Simulation summary

Formula & Space group & Case & Theory & Remark & Result \\
\hline
MgYSn$_{2}$ & I4/mmm & - & HSE06 hybrid DFT & without LO-TO splitting & maximum zone-center phonon frequency (no LO-TO splitting) 225 1/cm \\
L1₂-ordered Pt$_{3}$Ag & - & - & PBEsol+SOC & - & average v$_{F}$ 3.558 10⁵ m/s \\
wurtzite BeSe & - & - & HSE06+BSE & - & n(589 nm) with excitonic effects 2.585 \\
Sr$_{2}$Ag$_{3}$In & Cm & on the lattice of Ba2Ag3In & HSE06 hybrid DFT & - & D(E) averaged from about 0.2 eV below to about 0.2 eV above E$_{F}$ 0.475 states/eV per atom \\